{"compound": "SrPdAgAs2", "space_group": "P4/nmm", "system": "(100) facet, 8.8 Å film", "method": "r²SCAN+D3(BJ)-ATM", "mean density of states in a window of roughly ±0.2 eV centred on EF [states/eV per atom]": 0.332}